Simulation summary

| Compound | Theory | Volume [Å3/atom] |
|---|---|---|
| monoclinic aluminum niobate | r²SCAN | 12 |